Relaxed structures from a DFT study of these cases:
- triisobutylaluminium adsorbed on a full inhibitor layer of butanethiol (bound by BuSH → C4H9S* + ½ H2; 5.9 per nm²) on bare Mo(110)
- the reaction Al(iBu)3 → C12H26Al* + H* (by C-H scission; Al(iBu)3 = triisobutylaluminium) at a full inhibitor layer of butanethiol (bound by BuSH → C4H9S* + ½ H2; 5.9 per nm²) on bare Mo(110)
- the reaction [C4H9S]* + Al(iBu)3 → iBu* + [C4H9S]Al(iBu)2 (Al(iBu)3 = triisobutylaluminium) at a full inhibitor layer of butanethiol (bound by BuSH → C4H9S* + ½ H2; 5.9 per nm²) on bare Mo(110)
- the reaction Al(iBu)3 → Al(iBu)2* + iBu* (Al(iBu)3 = triisobutylaluminium) at a full inhibitor layer of butanethiol (bound by BuSH → C4H9S* + ½ H2; 5.9 per nm²) on bare Mo(110)
- triisobutylaluminium adsorbed on a full inhibitor layer of butanethiol (bound by BuSH → C4H9S* + ½ H2; 5.9 per nm²), less one molecule per cell, on bare Mo(110)
- the reaction Al(iBu)3 → C12H26Al* + H* (by C-H scission; Al(iBu)3 = triisobutylaluminium) at a full inhibitor layer of butanethiol (bound by BuSH → C4H9S* + ½ H2; 5.9 per nm²), less one molecule per cell, on bare Mo(110)
- the reaction [C4H9S]* + Al(iBu)3 → iBu* + [C4H9S]Al(iBu)2 (Al(iBu)3 = triisobutylaluminium) at a full inhibitor layer of butanethiol (bound by BuSH → C4H9S* + ½ H2; 5.9 per nm²), less one molecule per cell, on bare Mo(110)
- the reaction Al(iBu)3 → Al(iBu)2* + iBu* (Al(iBu)3 = triisobutylaluminium) at a full inhibitor layer of butanethiol (bound by BuSH → C4H9S* + ½ H2; 5.9 per nm²), less one molecule per cell, on bare Mo(110)

They can include metastable forms and reference structures, such as a clean host or a free molecule. Learned potentials proposed many of the starting structures, and made any amorphous part.

A slab (AlC48H108Mo88S9), relaxed in r2SCAN+rVV10 with the first 44 atoms held:
254
Lattice="12.9631 0 0 -6.1003 11.8623 0 0 0 35" pbc="T T F"
Mo 6.482 0 6
Mo 9.15 0.539 6
Mo 11.819 1.078 6
Mo 1.525 1.618 6
Mo 4.194 2.157 6
Mo 6.863 2.696 6
Mo 9.532 3.235 6
Mo -0.762 3.774 6
Mo 1.906 4.314 6
Mo 4.575 4.853 6
Mo 7.244 5.392 6
Mo -3.05 5.931 6
Mo -0.381 6.47 6
Mo 2.288 7.01 6
Mo 4.957 7.549 6
Mo 7.625 8.088 6
Mo -2.669 8.627 6
Mo 0 9.166 6
Mo 2.669 9.706 6
Mo 5.338 10.245 6
Mo -4.957 10.784 6
Mo -2.288 11.323 6
Mo 0 0 8.223
Mo 2.669 0.539 8.223
Mo 5.338 1.078 8.223
Mo 8.007 1.618 8.223
Mo 10.676 2.157 8.223
Mo 0.381 2.696 8.223
Mo 3.05 3.235 8.223
Mo 5.719 3.774 8.223
Mo 8.388 4.314 8.223
Mo -1.906 4.853 8.223
Mo 0.763 5.392 8.223
Mo 3.431 5.931 8.223
Mo 6.1 6.47 8.223
Mo 8.769 7.01 8.223
Mo -1.525 7.549 8.223
Mo 1.144 8.088 8.223
Mo 3.813 8.627 8.223
Mo 6.482 9.166 8.223
Mo -3.813 9.706 8.223
Mo -1.144 10.245 8.223
Mo 1.525 10.784 8.223
Mo 4.194 11.323 8.223
Mo 11.795 1.099 10.421
Mo 1.541 1.605 10.441
Mo 6.839 2.719 10.438
Mo 1.885 4.342 10.443
Mo -3.06 5.953 10.436
Mo 7.609 8.097 10.444
Mo -2.658 8.618 10.447
Mo 2.654 9.713 10.428
Mo 5.348 10.227 10.444
Mo -2.303 11.337 10.423
Mo 0.394 11.843 10.436
Mo 9.149 0.541 10.452
Mo 4.183 2.159 10.462
Mo 9.541 3.237 10.475
Mo -0.775 3.776 10.468
Mo 4.564 4.851 10.453
Mo 7.24 5.385 10.461
Mo -0.4 6.474 10.457
Mo 2.287 6.997 10.461
Mo 4.969 7.543 10.467
Mo 0.014 9.164 10.461
Mo -4.948 10.785 10.453
Mo 6.859 11.86 12.548
Mo 5.337 1.041 12.575
Mo 7.98 1.593 12.554
Mo 0.38 2.665 12.572
Mo 3.071 3.203 12.591
Mo 8.379 4.334 12.646
Mo -1.883 4.819 12.626
Mo 6.106 6.47 12.595
Mo 8.809 6.976 12.611
Mo 1.159 8.079 12.591
Mo 3.836 8.6 12.581
Mo -3.776 9.688 12.559
Mo -1.122 10.233 12.571
Mo 4.214 11.282 12.562
Mo 5.754 3.767 12.693
Mo 0.823 5.376 12.674
Mo 3.425 5.921 12.683
Mo -1.516 7.529 12.691
Mo 6.511 9.179 12.73
Mo 1.546 10.791 12.737
Mo 2.641 0.501 12.773
Mo 10.628 2.097 12.762
S 9.19 0.628 14.382
S 3.986 1.916 14.399
S -1.026 3.415 14.397
S 0.205 9.54 14.445
S -4.886 10.949 14.391
S 5.186 8.009 14.475
S -2.826 6.692 14.627
S 7.15 3.812 14.714
S 2.188 5.258 14.704
H 7.329 6.108 15.537
H 2.322 7.527 15.592
H -2.644 8.923 15.574
H 5.145 10.016 15.758
H 0.179 11.475 15.814
H 1.03 0.852 15.939
C 7.071 5.15 15.996
C 2.072 6.554 16.025
C -2.882 7.945 16.001
C 9.042 1.186 16.15
H 8.988 2.272 16.053
H 3.954 3.567 16.068
H -1.122 4.976 16.148
C 5.059 8.971 16.07
C 0.095 10.419 16.084
C -5.06 11.635 16.115
C 3.91 2.481 16.169
C -1.119 3.885 16.187
H 6.033 5.193 16.343
H 1.023 6.576 16.34
H -3.922 7.959 16.34
H 4.036 8.8 16.417
H -0.925 10.237 16.433
H 8.064 0.834 16.483
H 2.91 2.217 16.522
H 10.866 3.554 16.54
H 6.909 11.331 16.45
H 11.123 0.994 16.623
H 5.976 2.121 16.606
H 0.967 3.566 16.553
H 9.047 4.771 16.693
H 7.084 8.756 16.734
H 2.128 10.151 16.71
H -2.997 11.438 16.659
H 4.03 6.228 16.829
H -0.905 7.606 16.753
C 10.154 0.752 17.077
C 5.002 1.974 17.088
C 0.011 3.377 17.055
C 8.033 4.77 17.109
C -1.938 7.54 17.117
C 6.072 8.586 17.123
C 1.119 9.995 17.113
C -3.982 11.229 17.095
H -0.071 2.294 17.195
C 2.989 6.158 17.169
H 4.034 11.528 17.215
H 4.89 0.9 17.267
H 5.997 7.515 17.334
H 1.025 8.923 17.308
H -4.025 10.15 17.269
H 7.826 3.739 17.424
H 2.82 5.102 17.41
H -2.109 6.486 17.364
H 8.186 6.71 18.038
H -1.946 9.429 18.148
H 1.999 1.195 18.206
H 5.07 3.808 18.205
H 0.086 5.163 18.242
H 2.954 8.045 18.204
H 5.95 10.45 18.189
H 1.021 11.85 18.187
H 10.04 2.54 18.262
C 7.994 5.674 18.334
C 1.956 0.122 18.413
C 10.022 1.457 18.429
C 4.954 2.737 18.413
C -0.015 4.083 18.41
C 2.797 6.987 18.431
C -2.1 8.372 18.383
C 5.866 9.382 18.411
C 0.947 10.782 18.411
H -3.137 8.289 18.731
H 6.99 5.66 18.777
H 1.755 6.898 18.762
H 4.84 9.228 18.764
H -0.07 10.627 18.791
H -5.148 11.795 18.81
H 9.037 1.236 18.858
H 3.959 2.622 18.857
H 2.053 3.674 18.903
H -0.998 3.938 18.873
H 10.027 5.225 18.945
H 12.098 1.201 18.988
H 7.013 2.404 19.018
H 2.976 10.523 19.13
H -2.097 11.758 19.094
H 4.773 6.639 19.24
H -0.114 8.039 19.18
H 7.875 9.153 19.193
C 11.106 1.078 19.428
C 6.003 2.298 19.425
C 1.068 3.612 19.37
C 9.023 5.243 19.373
C -1.156 7.951 19.497
C 6.841 9.013 19.519
C 1.952 10.423 19.497
C -3.113 11.634 19.477
C 3.728 6.562 19.556
H 11.009 0.038 19.747
H 5.87 1.252 19.707
H 0.907 2.574 19.672
H 8.805 4.23 19.731
H 3.549 5.523 19.848
H -1.326 6.91 19.785
H 6.726 7.967 19.812
H 1.821 9.393 19.838
H -3.217 10.599 19.81
H 9.043 5.932 20.226
H 11.059 1.707 20.32
H 5.945 2.897 20.337
H 1.087 4.22 20.275
H 2.884 0.416 20.353
H 3.601 7.185 20.445
H -1.281 8.567 20.391
H 6.688 9.627 20.409
H 1.846 11.078 20.366
H -1.334 4.898 20.925
H 8.383 2.517 21.229
H 0.641 6.437 21.18
H 6.903 4.83 21.302
H 5.67 6.095 21.364
H 7.945 7.08 21.615
C 6.447 5.591 21.942
C -1.428 4.748 22.01
H 6.717 0.848 22.064
H 9.682 1.876 22.194
C 8.867 2.613 22.211
H -0.841 3.839 22.211
C 0.63 6.234 22.254
Al 9.635 4.422 22.425
H 1.288 5.378 22.438
C 7.479 6.58 22.475
H -1.395 6.826 22.569
H 6.025 8.186 22.716
H 5.958 5.073 22.773
C -0.784 5.931 22.75
H 1.06 7.1 22.765
H 8.01 0.07 22.981
C 7.238 0.844 23.024
C 7.87 2.206 23.307
H 7.062 2.949 23.341
C 8.58 5.866 23.276
C 6.788 7.664 23.3
H 9.277 6.621 23.663
H 7.505 8.402 23.662
H 6.52 0.56 23.798
H 8.106 5.431 24.17
H 6.297 7.219 24.172
C -0.764 5.674 24.255
H -0.168 4.784 24.476
H 9.376 1.471 24.678
C 8.554 2.193 24.672
H -1.77 5.507 24.652
H -0.329 6.512 24.804
H 8.973 3.173 24.926
H 7.862 1.919 25.471

A slab (AlC48H108Mo88S9), relaxed in r2SCAN+rVV10 with the first 44 atoms held:
254
Lattice="12.9631 0 0 -6.1003 11.8623 0 0 0 35" pbc="T T F"
Mo 6.482 0 6
Mo 9.15 0.539 6
Mo 11.819 1.078 6
Mo 1.525 1.618 6
Mo 4.194 2.157 6
Mo 6.863 2.696 6
Mo 9.532 3.235 6
Mo -0.762 3.774 6
Mo 1.906 4.314 6
Mo 4.575 4.853 6
Mo 7.244 5.392 6
Mo -3.05 5.931 6
Mo -0.381 6.47 6
Mo 2.288 7.01 6
Mo 4.957 7.549 6
Mo 7.625 8.088 6
Mo -2.669 8.627 6
Mo 0 9.166 6
Mo 2.669 9.706 6
Mo 5.338 10.245 6
Mo -4.957 10.784 6
Mo -2.288 11.323 6
Mo 0 0 8.223
Mo 2.669 0.539 8.223
Mo 5.338 1.078 8.223
Mo 8.007 1.618 8.223
Mo 10.676 2.157 8.223
Mo 0.381 2.696 8.223
Mo 3.05 3.235 8.223
Mo 5.719 3.774 8.223
Mo 8.388 4.314 8.223
Mo -1.906 4.853 8.223
Mo 0.763 5.392 8.223
Mo 3.431 5.931 8.223
Mo 6.1 6.47 8.223
Mo 8.769 7.01 8.223
Mo -1.525 7.549 8.223
Mo 1.144 8.088 8.223
Mo 3.813 8.627 8.223
Mo 6.482 9.166 8.223
Mo -3.813 9.706 8.223
Mo -1.144 10.245 8.223
Mo 1.525 10.784 8.223
Mo 4.194 11.323 8.223
Mo 11.795 1.097 10.422
Mo 1.542 1.604 10.442
Mo 6.839 2.719 10.436
Mo 1.885 4.343 10.443
Mo -3.06 5.953 10.435
Mo 7.609 8.097 10.446
Mo -2.658 8.616 10.448
Mo 2.654 9.713 10.429
Mo 5.348 10.226 10.444
Mo -2.303 11.335 10.424
Mo 0.394 11.843 10.435
Mo 9.149 0.539 10.452
Mo 4.183 2.159 10.462
Mo 9.542 3.234 10.474
Mo -0.774 3.776 10.467
Mo 4.564 4.852 10.452
Mo 7.241 5.385 10.46
Mo -0.398 6.474 10.457
Mo 2.289 6.996 10.462
Mo 4.97 7.543 10.468
Mo 0.014 9.163 10.464
Mo -4.948 10.783 10.451
Mo 6.858 11.858 12.548
Mo 5.339 1.041 12.574
Mo 7.977 1.593 12.553
Mo 0.377 2.662 12.571
Mo 3.077 3.205 12.593
Mo 8.382 4.334 12.641
Mo -1.881 4.818 12.618
Mo 6.105 6.469 12.597
Mo 8.811 6.974 12.615
Mo 1.159 8.076 12.594
Mo 3.836 8.603 12.582
Mo -3.775 9.685 12.561
Mo -1.122 10.232 12.572
Mo 4.213 11.282 12.564
Mo 5.757 3.769 12.69
Mo 0.825 5.374 12.674
Mo 3.427 5.918 12.686
Mo -1.515 7.521 12.697
Mo 6.513 9.182 12.735
Mo 1.545 10.789 12.738
Mo 2.635 0.498 12.77
Mo 10.628 2.096 12.759
S 9.185 0.627 14.383
S 3.968 1.893 14.39
S -1.022 3.422 14.395
S 0.208 9.535 14.446
S -4.891 10.936 14.388
S 5.186 8.002 14.473
S -2.827 6.683 14.634
S 7.157 3.803 14.708
S 2.19 5.248 14.707
H 7.332 6.101 15.523
H 2.349 7.507 15.616
H -2.629 8.913 15.583
H 5.13 9.992 15.779
H 0.187 11.466 15.82
H 0.991 0.818 15.957
H 9.041 2.29 16.043
C 7.075 5.144 15.985
C 2.093 6.534 16.043
C -2.877 7.937 16.007
C 9.06 1.204 16.147
H 3.873 3.525 16.068
H -0.996 5.039 16.094
C 5.055 8.943 16.08
C 0.106 10.409 16.089
C -5.066 11.6 16.121
C 3.87 2.436 16.16
C -1.08 3.954 16.169
H 6.036 5.188 16.328
H -3.919 7.959 16.342
H 1.047 6.563 16.364
H 4.035 8.759 16.43
H -0.913 10.225 16.442
H 8.073 0.885 16.488
H 2.883 2.132 16.516
H 10.879 3.714 16.525
H 6.915 11.264 16.463
H 11.136 0.944 16.598
H 5.95 2.121 16.564
H 0.976 3.524 16.576
H -2.992 11.448 16.641
H 9.05 4.795 16.702
H 7.084 8.736 16.733
H 2.142 10.145 16.703
H 4.052 6.179 16.833
H -0.906 7.561 16.755
C 10.165 0.742 17.068
C 4.988 1.965 17.066
C 0.003 3.387 17.061
C 8.031 4.773 17.106
C -1.94 7.513 17.122
C 6.076 8.559 17.127
C 1.137 9.989 17.113
C -3.967 11.213 17.086
H -0.14 2.311 17.203
C 3.012 6.116 17.178
H 4.009 11.521 17.218
H 4.899 0.893 17.268
H 6.007 7.486 17.332
H 1.045 8.917 17.313
H -3.982 10.133 17.254
H 7.838 3.739 17.415
H 2.833 5.059 17.408
H -2.128 6.461 17.367
H 8.166 6.71 18.039
H 5.05 3.824 18.131
H 1.977 1.169 18.213
H 10.146 2.545 18.234
H 0.136 5.175 18.243
H 2.999 7.988 18.246
H -1.905 9.399 18.159
H 5.924 10.418 18.193
H 1.043 11.848 18.186
C 7.955 5.677 18.329
C 1.965 0.093 18.412
C 10.082 1.466 18.414
C 4.949 2.759 18.372
C -0.013 4.101 18.413
C -2.08 8.344 18.39
C 5.874 9.348 18.419
C 0.972 10.779 18.411
C 2.837 6.927 18.456
H 6.935 5.671 18.731
H -3.115 8.28 18.745
H 3.961 2.647 18.834
H 1.796 6.84 18.793
H 4.86 9.167 18.792
H -0.041 10.623 18.8
H -5.129 11.735 18.816
H 12.15 1.079 18.917
H 9.096 1.294 18.863
H 7.016 2.414 18.938
H -1.009 4.001 18.86
H 2.032 3.642 18.953
H 9.954 5.185 19.023
H 3.008 10.517 19.11
H -2.076 11.777 19.077
H -0.094 7.968 19.17
H 7.904 9.173 19.158
H 4.816 6.584 19.278
C 11.169 1.046 19.394
C 6.017 2.364 19.379
C 1.034 3.589 19.392
C 8.937 5.25 19.415
C -1.136 7.896 19.495
C 6.881 9.013 19.509
C 1.987 10.421 19.489
C -3.086 11.625 19.464
C 3.769 6.476 19.573
H 5.871 1.345 19.746
H 0.845 2.549 19.667
H 11.009 0.028 19.756
H 8.67 4.251 19.79
H 3.603 5.425 19.823
H -1.323 6.856 19.773
H 6.796 7.97 19.824
H 1.857 9.391 19.833
H -3.162 10.587 19.794
H 5.999 3.034 20.241
H 8.947 5.965 20.245
H 2.899 0.401 20.344
H 11.204 1.708 20.262
H 1.039 4.177 20.311
H -1.243 8.505 20.396
H 6.732 9.639 20.392
H 1.892 11.078 20.356
H 3.618 7.064 20.482
H -1.489 4.631 20.978
H 6.773 5.898 21.248
H 0.431 6.234 21.29
H 7.84 2.281 21.373
H 9.483 1.761 21.655
C 8.679 2.384 22.069
C -1.724 4.619 22.053
Al 9.31 4.246 22.252
H 4.807 4.825 22.298
C 6.716 5.868 22.346
H -1.766 6.754 22.331
H 6.208 3.748 22.391
H -1.158 3.758 22.442
C 0.282 6.153 22.369
H 5.103 7.339 22.383
H 6.723 8.037 22.526
H 7.015 0.233 22.623
C 5.805 4.705 22.728
H 0.902 5.327 22.731
C -1.187 5.9 22.709
H 8.692 6.628 22.789
H 0.649 7.075 22.829
C 6.098 7.187 22.81
C 8.134 5.689 22.915
H 2.575 11.59 22.951
C 7.848 0.339 23.323
C 8.28 1.799 23.437
H 7.426 2.37 23.825
H 5.696 4.653 23.816
H 6.002 7.193 23.9
H 8.042 5.576 24.008
H 10.32 1.432 24.073
C -1.371 5.847 24.224
H 1.434 11.793 24.288
C 9.424 1.941 24.44
H -2.424 5.739 24.498
H 9.693 2.991 24.613
H -0.827 4.994 24.641
H -0.995 6.751 24.708
H 9.168 1.514 25.412

A slab (AlC44H99Mo88S8), relaxed in r2SCAN+rVV10 with the first 44 atoms held:
240
Lattice="12.9631 0 0 -6.1003 11.8623 0 0 0 32.5" pbc="T T F"
Mo 6.482 0 6
Mo 9.15 0.539 6
Mo 11.819 1.078 6
Mo 1.525 1.618 6
Mo 4.194 2.157 6
Mo 6.863 2.696 6
Mo 9.532 3.235 6
Mo -0.762 3.774 6
Mo 1.906 4.314 6
Mo 4.575 4.853 6
Mo 7.244 5.392 6
Mo -3.05 5.931 6
Mo -0.381 6.47 6
Mo 2.288 7.01 6
Mo 4.957 7.549 6
Mo 7.625 8.088 6
Mo -2.669 8.627 6
Mo 0 9.166 6
Mo 2.669 9.706 6
Mo 5.338 10.245 6
Mo -4.957 10.784 6
Mo -2.288 11.323 6
Mo 0 0 8.223
Mo 2.669 0.539 8.223
Mo 5.338 1.078 8.223
Mo 8.007 1.618 8.223
Mo 10.676 2.157 8.223
Mo 0.381 2.696 8.223
Mo 3.05 3.235 8.223
Mo 5.719 3.774 8.223
Mo 8.388 4.314 8.223
Mo -1.906 4.853 8.223
Mo 0.763 5.392 8.223
Mo 3.431 5.931 8.223
Mo 6.1 6.47 8.223
Mo 8.769 7.01 8.223
Mo -1.525 7.549 8.223
Mo 1.144 8.088 8.223
Mo 3.813 8.627 8.223
Mo 6.482 9.166 8.223
Mo -3.813 9.706 8.223
Mo -1.144 10.245 8.223
Mo 1.525 10.784 8.223
Mo 4.194 11.323 8.223
Mo 9.15 0.544 10.45
Mo 11.794 1.105 10.424
Mo 1.54 1.599 10.445
Mo 6.835 2.723 10.444
Mo 1.88 4.335 10.432
Mo 7.247 5.381 10.448
Mo 9.901 5.95 10.436
Mo -2.646 8.612 10.446
Mo 2.664 9.724 10.445
Mo 5.362 10.224 10.427
Mo -2.305 11.337 10.427
Mo 0.394 11.845 10.441
Mo 4.182 2.157 10.463
Mo 9.539 3.232 10.461
Mo -0.774 3.772 10.456
Mo 4.551 4.852 10.468
Mo -0.374 6.468 10.472
Mo 2.294 7.004 10.464
Mo 4.966 7.544 10.467
Mo 7.609 8.09 10.452
Mo 0.017 9.165 10.47
Mo -4.948 10.78 10.451
Mo 7.995 1.606 12.544
Mo -0.006 0.032 12.557
Mo 5.328 1.048 12.576
Mo 0.38 2.655 12.575
Mo 3.068 3.246 12.599
Mo -1.935 4.805 12.57
Mo 6.132 6.499 12.598
Mo 8.792 6.971 12.645
Mo 1.128 8.06 12.624
Mo 3.859 8.653 12.58
Mo -3.766 9.71 12.55
Mo -1.123 10.237 12.59
Mo 4.23 11.275 12.573
Mo 10.652 2.129 12.714
Mo 5.767 3.745 12.717
Mo 8.393 4.334 12.653
Mo 0.794 5.407 12.666
Mo 3.388 5.883 12.665
Mo -1.542 7.557 12.699
Mo 6.526 9.184 12.703
Mo 1.548 10.804 12.744
Mo 2.655 0.514 12.778
S 9.198 0.571 14.342
S -0.494 4.043 14.35
S -5.108 10.686 14.343
S 3.996 1.981 14.398
S 4.575 7.208 14.363
S 0.228 9.549 14.449
S 7.236 3.751 14.736
S -2.843 6.837 14.696
H 7.37 6.071 15.463
H -2.847 9.13 15.533
H 0.337 11.423 15.898
H 4.1 3.687 16.017
C 7.137 5.13 15.969
C -3.09 8.159 15.978
C 0.133 10.372 16.117
C -5.531 10.785 16.143
C 9.186 0.682 16.189
C 3.924 2.616 16.152
C -0.455 4.327 16.172
H 0.656 6.166 16.157
C 4.146 7.152 16.16
H 3.09 7.432 16.203
H -4.159 8.14 16.209
H 6.351 10.953 16.158
H 1.098 0.987 16.327
H 1.65 4.732 16.345
H 6.098 5.165 16.307
H 8.178 1.02 16.441
H 11.227 1.327 16.407
H 10.045 2.632 16.375
H -1.42 4.788 16.4
H -0.916 10.287 16.411
H 2.892 2.472 16.48
H 4.247 6.115 16.491
H 3.229 11.522 16.547
H 5.913 1.976 16.592
H -0.419 3.331 16.618
C 0.698 5.185 16.647
H 4.878 9.116 16.555
H 7.649 9.812 16.589
H 6.084 7.854 16.738
H -3.699 11.737 16.731
C 1.321 0.038 16.833
C 10.228 1.621 16.756
H 9.107 4.931 16.783
H 2.087 9.794 16.803
H -1.194 7.888 16.939
C 5.033 8.099 16.938
C 4.94 2.011 17.097
C 8.071 4.86 17.135
C -2.257 7.855 17.208
C 1.057 9.819 17.18
H 4.67 0.977 17.344
H 0.789 8.781 17.407
H 7.929 3.829 17.484
H -2.453 6.824 17.528
H 8.024 6.846 17.966
H 5.319 3.877 18.086
H -2.332 9.832 18.071
C 0.631 5.334 18.166
H 1.186 11.714 18.179
C 0.929 0.112 18.304
C 10.16 1.604 18.284
C 7.844 5.818 18.301
H 1.908 7.071 18.332
H 12.811 0.27 18.375
C 5.069 2.848 18.371
H -0.298 5.852 18.433
C 4.772 8.065 18.437
C -2.527 8.797 18.379
C 0.971 10.674 18.444
H 2.754 5.541 18.547
H 10.384 0.592 18.643
H 9.128 1.805 18.591
H 1.527 2.188 18.59
H 10.875 3.622 18.607
H 0.556 4.339 18.62
H 6.788 5.777 18.595
H 3.721 8.298 18.625
H -3.594 8.757 18.634
H -0.832 2.396 18.743
H 7.098 2.257 18.816
C 1.82 6.07 18.759
H 4.927 7.048 18.814
H 5.521 10.059 18.822
H -0.064 10.666 18.806
H -4.972 11.01 18.783
H 4.102 2.903 18.885
C 11.082 2.609 18.957
H 2.728 1.008 19.129
C 1.657 1.21 19.06
H 6.714 8.787 19.08
C 5.655 9.041 19.197
H 2.953 10.309 19.238
C 6.131 2.312 19.32
H 9.778 5.56 19.254
H -0.629 8.42 19.36
C 8.717 5.506 19.509
C -1.693 8.45 19.607
C 1.91 10.234 19.556
H 5.884 1.308 19.669
H 1.73 6.172 19.843
H 1.726 9.197 19.85
H 8.525 4.496 19.88
H 10.955 2.598 20.042
H -1.964 7.467 20
H 1.244 1.284 20.076
H 6.245 2.949 20.199
H 8.539 6.206 20.329
H 5.427 9.048 20.264
H -1.83 9.177 20.41
H 1.791 10.86 20.444
H -0.924 5.067 20.655
H 1.198 3.817 20.791
H -4.443 9.481 21.028
H -3.63 11.05 21.007
H 4.09 1.039 21.142
H 6.86 11.331 21.202
C -4.237 10.377 21.62
C -0.919 5.136 21.745
H 4.392 2.597 21.866
C 1.151 3.671 21.881
C 3.889 1.636 22.042
H -0.35 6.029 22.02
H 6.195 0.09 22.139
H -0.897 3.027 22.065
H -1.952 5.279 22.078
C -5.529 11.037 22.093
Al 1.95 1.907 22.236
H 1.794 4.466 22.287
H 6.407 9.119 22.293
C -0.289 3.891 22.367
H -3.628 10.074 22.477
C 0.837 0.434 22.94
H 6.557 1.649 22.884
C 6.595 10.026 22.874
C 6.031 0.7 23.03
H 5.633 10.452 23.165
H -0.128 0.844 23.266
C 4.541 0.951 23.252
H -2.043 11.839 23.4
H 7.119 9.733 23.789
H 1.33 0.103 23.87
H 6.488 0.188 23.881
C -0.332 3.974 23.89
H 0.263 4.823 24.239
H -1.352 4.105 24.258
H 4.751 2.776 24.399
H 0.076 3.071 24.354
C 4.319 1.777 24.516
H 3.252 1.904 24.738
H 4.777 1.314 25.393
